Simulation summary

Task: estimate the RPBE result for a 4-atom Zn cluster on clean beta-phase Mo2N(001) (putative global minimum, unreacted with the surface) (remark: the same calculation in r2SCAN+rVV10 missed its lab check; a much lower form may have been missed; a cluster fell apart in this method; the heaped form may be barely stable, or a saddle).
Answer: energy released per atom when isolated adatoms aggregate into the cluster (positive if exothermic) 0.09 eV, energy cost of splitting off one atom as an isolated adatom 0.35 eV, energy per atom above the bulk-metal reference -0.17 eV, cluster binding energy per atom with respect to atoms in vacuum (> 0 if bound) 0.92 eV and E_2 + E_2 − EN (adsorbed clusters, N the total number of atoms) 1.10 eV

Task: estimate the DFT-PBEsol result for the clean α-MoO3(010) surface with an adsorbed Co_5 cluster (putative global minimum, unreacted with the surface) (remark: the same calculation in r2SCAN+rVV10 missed its lab check; an atom lies within the surface; includes the cost of raising sunken adatoms to the surface; the flat form isn't level).
Answer: energy released per atom when isolated adatoms aggregate into the cluster (positive if exothermic) -0.44 eV